formula, space group, theory, heat of formation [eV/atom]
TaMoCN, P3m1, DFT-PBEsol, -0.54
BaPb₃Se₄, Pm-3m, DFT-PBE, -0.93